DFT results

r2SCAN gives a Pd-on-Ga substitution in beta-gallium oxide (on the Ga site with 6 O neighbours at a mean 2.00 Å, net spin 1 μB at charge 0 and 2 μB at charge -1) (remark: the host also self-traps holes; such barriers missed their lab check, and real ones can be far lower) an E_b (Marcus), hole capture, q = -1 of 0.40 eV.